Calculations on aqueous [Fe(C2H8NO)2(OH)2(H2O)2]³⁺ (octahedral, sextet, ligand bound by 2 alcohol OH, protonated at amine N ×2 and coordinated alcohol O ×2; ligand, in any protonation state: ethanolamine) with B3LYP-D4/C-PCM with no outer waters yield a harmonic wavenumber of the highest-frequency mode of 3825 1/cm.
With B3LYP-D4/C-PCM with no outer waters, we obtain for Ru(CH3S)(H2O)5²⁺ (aq) (octahedral, doublet, ligand bound by 1 thiol S; ligand, in any protonation state: methanethiolate) a harmonic wavenumber of the highest-frequency mode of 3804 1/cm.
Calculations on [Y(NH2OH)(H2O)7]3+ (solvent: water) (square antiprismatic, singlet, ligand bound by 1 O on N, protonated at amine N; ligand, in any protonation state: hydroxylamine) with B3LYP-D4/C-PCM with no outer waters yield a harmonic wavenumber of the highest-frequency mode of 3836 1/cm.
With B3LYP-D4/C-PCM with no outer waters, we obtain for aqueous [InF(H2O)5]²⁺ (octahedral, singlet) a harmonic wavenumber of the highest-frequency mode of 3794 1/cm.